DFT results

- Si(111), with one OH on each top Si atom, ordered monolayer of the aminosilane C10H17NSi (O-H* + R-SiMe2(NMe2) → O-SiMe2R* + HNMe2, R = phenyl), 3.13 molecules per nm², 2 per cell: BEEF-vdW on rev-vdW-DF2 geometries (remark: this kind of calculation missed its lab check; such changes were mostly too negative; includes a rearrangement of the surface) coating-induced vacuum level shift without band bending -0.31 eV
- hexagonal palladium silicide [No. 189], Os interstitial migration: DFT-r2SCAN (remark: not checked against measurements; the whole cell distorts, so it may depend on the cell's size) activation energy for migration within the (001) plane 2.44 eV, 3D migration barrier 3.23 eV, highest saddle-point energy along the Os diffusion path relative to bulk Os 4.10 eV, diffusion barrier between interstitial sites, excluding paths that rest on a host atom's site 3.04 eV
- GaF3 (01-12) facet at its site of sixfold coordination, reaction Ga(OCH3)3* → Ga vacancy + Ga(OCH3)3(g) at a top Ga atom (originally bonded to 6 F), 2.01 nm² cell: rev-vdW-DF2//r²SCAN+rVV10 (remark: not checked against measurements; a state may be metastable) desorption energy (E_des) of the etch product 4.34 eV
- outward migration of nitrogen at Ti(0001), 1.9 N atoms/nm², from its most stable site up to 2.15 Å deep to that on the surface: RPBE + harmonic transition-state theory on rescaled rev-vdW-DF2 geometries and vibrations (remark: the same calculation in rev-vdW-DF2 missed its lab check; magnetic, but relaxed without spin) log₁₀(k/s⁻¹) at 200 °C 0.8, log₁₀(k/s⁻¹) at 300 °C 3.0, log₁₀(k/s⁻¹) at 400 °C 4.5
- bare AlN(10-10), ordered monolayer of the thiol C11H25NS (R-SH → RS* + H*, R = 11-aminoundecyl, H* on a surface anion), 3.24 molecules per nm², 1 per cell: rev-vdW-DF2 total number of gauche linkages in the tails 0 per cell, mean number of adsorbate–substrate bonds 2 per molecule, mean bonding distance between sulfur in the molecule and aluminum in the surface 2.49 Å
- reaction Ir(acac)(CO)* → Ir(CO)* + acac* on Si-terminated IrSi(011) (axes b < a < c), acac: acetylacetonate: harmonic transition-state theory on RPBE//rev-vdW-DF2 (remark: DFT didn't follow the whole path) log10(k1/s⁻¹), forward step, T = 200 °C 11.0, log10(k1/s⁻¹), forward step, T = 300 °C 11.4, log10(k1/s⁻¹), forward step, T = 400 °C 11.7, common logarithm of the rate constant of the back reaction in s⁻¹ per site, at 300 °C and unit coverages 13.1
- bixbyite Y2O3 exposing an adsorbate-free (111) plane, surface Y atom (bonded to 5 O, and to O of the adsorbate; 0.8 Å below the adsorbate-free surface's top heavy atom) beside reacted hexafluoroacetylacetone (enol) (split into C5HF6O2 (on Y) and H (on O)), coverage 0.52 per nm²: HSE06 ΔSCF on r²SCAN+rVV10 geometries (remark: its lab check passed, but had no case like this; its calibration, in a metal, may not carry over; other products may be lower; less sure for a transition metal in a compound) Y 3d5/2 core ionization energy (relative to the vacuum level of the surface with no adsorbate, calibrated using one experimental peak) 161.36 eV
- zircon-type hafnium silicate, F-P pair (FO–PSi), charge +1, spin 1/2, about Cs symmetry: PBEsol on HSE06 geometries (remark: this charge is never the stable one) total spin population on the F atoms 0.00 electrons, total spin population on the Hf atoms 0.04 electrons, total spin population on the O atoms 0.48 electrons, total spin population on the P atoms 0.46 electrons, total spin population on the Si atoms 0.03 electrons
- OH-terminated α-cristobalite SiO2(101) with 4.9 single Si-OH groups per nm², band of the scissor of CH2 bonded to two C (mixed with the bend of CH bonded to two C and Ir; C-C stretch of CH bonded to two C and Ir; 3 modes per cell) at the reacting site after the step O-H* + Ir(MeCp)(chd) → O-Ir(chd)* + MeCpH (chd = 1,3-cyclohexadiene), 1.6 nm² cell: DFT-PBEsol (remark: not checked against measurements; the product may have lower forms; rough, from few k-points) absolute IR intensity A per cell (E ∥ surface, both directions summed) 7.1 km/mol
- the aqueous reaction Si(CH3)2(CH2Cl)(OSiH3) + HF → SiF(CH3)2(CH2Cl) + SiH3(OH), undissociated molecules at 1 mol/L in pure water, no explicit solvent: LC-ωPBE-D3(BJ)/SMD//B3LYP-D4 (remark: checked against only a few measurements; the continuum hydrates HF too weakly) ΔG at 25 °C -27.6 kJ/mol
- dissociation of adsorbed HCHO into adsorbed CH2 and O on N(CH3)2-precovered Mo(110) (4.5 N(CH3)2 per nm²), 1.12 nm² cell: optB88-vdW//rev-vdW-DF2 (remark: not checked against measurements; the layer rearranges into a higher form than its reference, and a lower one may exist) ΔrE for separately adsorbed species -1.58 eV
- perovskite SrZrO3 with 1 Mg for Zr and 1 O vacancy in 8 formula units, lowest arrangement found, stress-free, space group P1, pseudocubic axes a ≤ b ≤ c: DFT (LDA) (remark: not checked against measurements; includes local shifts around the defects) mean Zr polar displacement ⟨ua⟩ 0.038 Å, mean polar off-centring of zirconium along the b axis 0.015 Å, average polar shift of Zr in the c direction 0.007 Å, ionic polarisation (point-charge model, formal valences) 4.6 μC cm⁻²
- OH⁻ attack on the Si-O bond of Si(OH)3-OH in water, 4 further explicit waters, etchant at 1 mol/L, associative path: PBE0-D3(BJ)/SMD//B3LYP-D4 (remark: this method missed its lab check; the change with temperature is unreliable) log10 of the Eyring rate constant per bond (s⁻¹) at 80 °C and 1 M etchant 4.8
- a-Ga2O3, O atom (bonded to 3 Ga; 2.83 Å from the defect) at an O vacancy holding one H (charge +1; as H on metal; the missing O was bonded to 3 Ga; nearest metals Ga at 1.8 Å, Ga at 2.1 Å, Ga at 2.4 Å, Ga at 3.2 Å and Ga at 3.5 Å): DFT-r2SCAN (remark: such values missed their lab check; a learned potential made the glass) ¹⁷O quadrupolar coupling constant C_Q 4.22 MHz, η (EFG) 0.48
- polar orthorhombic (Pca21) Hf0.5Zr0.5O2 with Sn on 6.25% of the cation sites, clamped to the polar phase's (001) plane at +2% biaxial strain, in its own lowest orientation, one quasi-random Hf15Zr15Sn2O64 cell: r²SCAN+rVV10 ECN of Sn 6.0, average bond length of Sn 2.093 Å, ECN of Hf 6.5, average bond length of Hf 2.135 Å, ECN of Zr 6.6, average bond length of Zr 2.151 Å
- HfZrO4 [Pc], Al on Zr's site next to Si on Hf's site, polar orthorhombic phase, Hf and Zr in alternate (001) planes, charge 0, spin 1/2, about C1 symmetry, nucleus: Si with 6 O at 1.74 to 1.86 Å, part of the defect, 1.79 Å from the atom with the most spin: PBEsol on HSE06 geometries (remark: a lower, rearranged state exists) site spin magnetisation (Voronoi-cell integration) -0.009 electrons
- a-Ta2O5 (4.7 OH/nm²), Ta atom (in C8H20N2OTa; bonded to 2 N and O, and to O of the surface) of the adsorbed product of the step O-Ta(NtBu)(NEt2)2* + H2O → O-Ta(NtBu)(NEt2)(OH)* + HNEt2 (earlier: Ta(NtBu)(NEt2)3 binds at O-H and loses NEt2 as HNEt2), coverage 0.79 per nm²: r²SCAN ΔSCF on r²SCAN+rVV10 geometries (remark: its lab check passed, but had no case like this; one small patch, and a learned potential made the glass; the surface is metastable, as it has a lower form; the product may have lower forms; less sure for a transition metal in a compound) binding energy offset of the tantalum 4f7/2 photoemission peak from the substrate's own peak -1.53 eV, Ta 4f7/2 BE shift from the substrate line (initial-state part only) -1.85 eV, screening component of the substrate-referenced tantalum 4f7/2 binding-energy shift 0.32 eV
- Hf0.5Zr0.5O2:(Ba,W) in the polar Pca2₁ phase, on 6.25% and 6.25% of cation sites respectively, stress-free, one quasi-random Hf14Zr14Ba2W2O64 cell, single domain, axis 1 the long one and 3 along the polarization as counted from fluorite: DFT-r2SCAN (remark: not checked against measurements) elastic stiffness C44 70 GPa, elastic stiffness C55 48 GPa, elastic stiffness C66 78 GPa
- Si-O acid hydrolysis of Si(OH)3-OSi(NH2)3 (SiON cluster model) by H3O⁺(aq), 3 further explicit waters, etchant at 1 mol/L, associative path: LC-ωPBE-D3(BJ)/SMD//B3LYP-D4 (remark: this method missed its lab check; the change with temperature is unreliable) log10 of the Eyring rate constant per bond (s⁻¹) at 80 °C and 1 M etchant -1.6, log10 of the Eyring rate constant per bond (s⁻¹) at 160 °C and 1 M etchant 0.7
- H interstitial in amorphous In-Mg-O (In:Mg = 5:1), 145-atom sample no. 1: HSE06 + transition-state theory with r²SCAN prefactors (remark: a learned potential made the glass; the activation energy is too high, to judge by measurements on In-Ga-Zn oxides) diffusion activation energy of the defect (charge state +1, 100–400 °C) 1.24 eV, log10 D0 (cm²/s), q = +1, 100–400 °C -2.4
- the aqueous cleavage of the Si-Ge bond of SiH(OH)2-GeH3 (a cluster model of SiGe) by OH⁻ with N(CH3)4⁺, 3 further explicit waters, etchant at 1 mol/L, its parts already together, associative path: ωB97M-V/SMD//B3LYP-D4 (remark: this method missed its lab check) electronic energy of the product complex relative to the isolated reactants -171.8 kJ/mol
- SiF2 adsorbed on bare cubic TaN(100), distorted, coverage 0.65 per nm², intact: rev-vdW-DF2 (remark: the same calculation in r2SCAN+rVV10 missed its lab check; the thin slab distorts; the surface is metastable, as it has a lower form; a bond of the surface opens) ΔE_ads (negative means binding) -3.88 eV
- second saddle point along the aqueous acid-hydrolysis pathway for Si-O bond scission in Si(OH)3-OSi(OSiH3)3 by H3O⁺ (SiO2 cluster model), 3 further explicit waters, etchant at 1 mol/L, associative path; at this point: Si-O breaks and H transfer: ωB97M-V/SMD//B3LYP-D4 Si(central)–O(leaving) Wiberg index 0.27, IAO partial charge of the central Si 1.90 e, IAO atomic charge on the departing O atom -0.85 e
- amorphous InGaZnO4 with 6.9 OH per nm², C atom (in C3H7AlO; bonded to 3 H and C; one of 2 alike) of the adsorbed product of the step O-H* + O-AlMe(OiPr)* → (O)2Al(OiPr)* + CH4 (earlier: AlMe2(OiPr) monomer binds at O-H and loses Me as CH4), coverage 0.86 per nm²: HSE06 ΔSCF on r²SCAN+rVV10 geometries (remark: not checked against measurements; one small patch, and a learned potential made the glass; the surface is metastable, as it has a lower form; the product may have lower forms) C 1s binding energy minus that of C bonded to 3 H and one C in gaseous AlMe2(OiPr) -0.59 eV
- B4 zinc oxide, N dopant on an O site (NO), neutral, 1 unpaired electron, 1e20 defects/cm³: HSE06 (partly with r²SCAN force constants) + T-matrix and Boltzmann transport (remark: the same calculation in r2SCAN missed its lab check; leaves out scattering by the defect's spin or reorientation; the change in the bonds probably reaches beyond the atoms calculated; the longest shear waves are probably too slow) mode-averaged phonon-defect scattering rate at 0.5 THz with only the interatomic force constants (IFCs) perturbed 0.34 ns⁻¹, mode-averaged phonon-defect scattering rate at 1 THz with only the interatomic force constants (IFCs) perturbed 3.5 ns⁻¹
- amorphous In-Zn oxide (In:Zn = 1:3), O atom (bonded to 3 In and 1 Zn; to 2 In and 2 Zn without the defect; 3.26 Å from the defect) at an O vacancy holding two H (charge +2; as one H on metal and a hydroxyl; the missing O was bonded to 3 In and 1 Zn; nearest metals Zn at 1.7 Å, In at 2.0 Å, In at 2.6 Å, In at 3.0 Å and In at 3.6 Å): LAK on r²SCAN geometries (remark: such values missed their lab check; a learned potential made the glass; the sign means little, as η is near 1) ¹⁷O quadrupolar coupling constant C_Q 3.02 MHz
- amorphous phase of In-Ga-Zn-O with 3:2:1 cation stoichiometry, In atom (with a share of the trapped electrons; neighbours O at 2.14, 2.15, 2.18, 2.24 and 2.39 Å; nearest metal In at 3.11 Å; 1.97 Å from the defect) at an O vacancy with one H 2.8 Å away (charge -1; as H on metal; the missing O was bonded to 4 In; the metals nearest to the vacant site are In at 1.7 Å, In at 2.0 Å, In at 2.2 Å, In at 2.4 Å and Ga at 3.4 Å): DFT-r2SCAN (remark: not checked against measurements; a learned potential made the glass; it may ionize in a larger cell; metals trap two of the electrons, and in HSE06 such forms are almost never as stable as charge +1; without the cell's charged background, about 0.2 eV higher per unit of positive charge; with the core hole its sign may differ) ΔEB(In 1s, initial state) with respect to the pristine-film In average 0.17 eV, defect-induced initial-state shift in the In 1s binding energy of the same atom 0.15 eV
- H-covered InN(0001), reaction SiH2Cl2(g) + H* → SiH2Cl* + HCl(g) (exchange with a surface group; the molecule's Cl atom bonds to the surface group's H atom, and the rest of the molecule stays on the surface) at a surface In atom, H on three top atoms in four, 1.30 nm² cell: RPBE//r²SCAN+rVV10 (remark: not checked against measurements; other bonds change too) overall reaction energy, from separated reactants to separated products 0.72 eV, reaction energy to the adsorbed product state, referenced to the separated reactants, before desorption 0.54 eV, energy required to desorb the gaseous product 0.18 eV
- alpha-quartz germania, P-vacancy pair (PGe–VGe), charge -1, C1 symmetry, local vibrational mode: the highest of 6 found about its light atoms, mainly a stretch of O-P: HSE06 at r²SCAN's lattice (remark: its lab check passed, but had no case like this; further local modes may be missing) harmonic wavenumber 1310 cm-1
- free-standing (101) slab of tetragonal (P42/nmc) Hf0.5Zr0.5O2 with 6 cation layers, indexed on a 3.6 × 3.6 × 5.2 Å cell, Hf and Zr in alternate planes, bare, doped with 1 La for Hf and 1 F for O per 45 Å² cell, dopants in the outermost cation layer: LDA on r²SCAN+rVV10 geometries (remark: the same calculation in r2SCAN+rVV10 missed its lab check; the doped film is only metastable; the doped film is only metastable with the dopants in the middle) ΔE_seg referenced to the film's central layers (negative if exothermic) -2.185 eV per La
- monoclinic Al7 Ga1 N8 [No. 8], K dopant on a Ga site (KGa), an ordered alloy: DFT-r2SCAN dNN(K–N) at q = -1 2.26 Å, off-centre displacement of the K atom at charge -1 0.18 Å, dNN(K–N) at q = -2 2.36 Å, off-centre displacement of the K atom at charge -2 0.13 Å
- luzonite Ga3AlAs4 [No. 215], Na dopant on an Al site (NaAl), an ordered alloy, in the growth that favours it most, with chemical potentials relative to the elements of -0.85 eV for Na and -1.07 eV for Al: r²SCAN with HSE06 band edges (remark: not checked against measurements) charge-state 0 formation energy (EF at the VB maximum) 2.77 eV, charge-state -2 formation energy (EF at the VB maximum) 3.84 eV